Q: What does HSE06 give for NiPt7 (Fm-3m, No. 225) (remark: doubtful: the run may have ended in a false, metastable or unconverged electronic or spin state)?
A: The density of states within about 0.2 eV of the Fermi level is 0.736 states/eV per atom, the spin polarisation near the Fermi level is -50.66 % and the largest spin moment on one atom is 1.294 μB.